* AlB2-type tantalum diboride (P6/mmm): LDA+SOC density of states within about 0.2 eV of the Fermi level 0.329 states/eV per atom, mean Fermi velocity 8.646 10⁵ m/s
* trigonal WMoBSi (P3m1), in the WMoCSi lattice: PBE density of states within about 0.2 eV of the Fermi level 0.737 states/eV per atom, mean Fermi velocity 3.461 10⁵ m/s
* hexagonal TiWRuC (P-6m2), in the HfWRuC lattice: PBEsol density of states within about 0.2 eV of the Fermi level 0.590 states/eV per atom
* body-centered cubic rubidium: r2SCAN density of states within about 0.2 eV of the Fermi level 0.826 states/eV per atom, mean Fermi velocity 8.180 10⁵ m/s, Drude plasma energy (mean over directions) 3.826 eV, resistivity times mean free path, ρλ (mean over directions) 26.40 10⁻¹⁶ Ω m²; vs measured: plasma energy 3.65 eV (from optical plasma edge, core polarisation neglected)
* tetragonal TaWAl4 (P4/mmm): PBEsol density of states within about 0.2 eV of the Fermi level 0.801 states/eV per atom, Drude plasma energy (mean over directions) 4.725 eV, Drude plasma energy (in the basal plane) 5.209 eV, Drude plasma energy (along c) 3.567 eV, resistivity times mean free path, ρλ (mean over directions) 9.671 10⁻¹⁶ Ω m², resistivity times mean free path, ρλ (in the basal plane) 8.134 10⁻¹⁶ Ω m²
* C54 niobium disilicide: PBEsol density of states within about 0.2 eV of the Fermi level 0.330 states/eV per atom, Drude plasma energy (mean over directions) 3.875 eV, resistivity times mean free path, ρλ (mean over directions) 17.44 10⁻¹⁶ Ω m²; vs measured: NbSi2 (P6222): plasma energy 2.3 eV (optical)
* D022 vanadium trialuminide (I4/mmm), ε_biax = +3% in the (001) plane, all other strains zero: RPBE (remark: doubtful) density of states within about 0.2 eV of the Fermi level 0.221 states/eV per atom
* ZrCd2Al (Fm-3m): PBEsol density of states within about 0.2 eV of the Fermi level 0.923 states/eV per atom, mean Fermi velocity 3.886 10⁵ m/s, Drude plasma energy (mean over directions) 5.362 eV, resistivity times mean free path, ρλ (mean over directions) 8.920 10⁻¹⁶ Ω m²
* rutile-type iridium oxide: PBE+SOC density of states within about 0.2 eV of the Fermi level 0.459 states/eV per atom
* rhombohedral Ni3Y2S2 (R-3m), in the Ni3In2S2 lattice: LDA density of states within about 0.2 eV of the Fermi level 0.383 states/eV per atom
* tetragonal SrAu2Si2 (I4/mmm): PBEsol density of states within about 0.2 eV of the Fermi level 0.307 states/eV per atom, shear modulus (Hill average) 45.42 GPa, Young's modulus (Hill average) 118.2 GPa, elastic constant C11 163.7 GPa, elastic constant C12 39.63 GPa, elastic constant C13 81.64 GPa
* VAlB (Cmcm), on the lattice of MoAlB: PBEsol density of states within about 0.2 eV of the Fermi level 0.595 states/eV per atom
* tetragonal NbW2 (I4/mmm): r2SCAN density of states within about 0.2 eV of the Fermi level 0.376 states/eV per atom, mean Fermi velocity 8.419 10⁵ m/s, Drude plasma energy (mean over directions) 6.920 eV, Drude plasma energy (in the basal plane) 7.136 eV, Drude plasma energy (along c) 6.464 eV, resistivity times mean free path, ρλ (mean over directions) 9.721 10⁻¹⁶ Ω m²
* rhombohedral GaAlSb2 (R-3m): LDA density of states within about 0.2 eV of the Fermi level 0.525 states/eV per atom, mean Fermi velocity 9.231 10⁵ m/s
* hcp Sr (P63/mmc): PBE density of states within about 0.2 eV of the Fermi level 1.359 states/eV per atom, mean Fermi velocity 2.692 10⁵ m/s
* tetragonal CaGaC (P4/nmm): r2SCAN+D3(BJ) density of states within about 0.2 eV of the Fermi level 0.754 states/eV per atom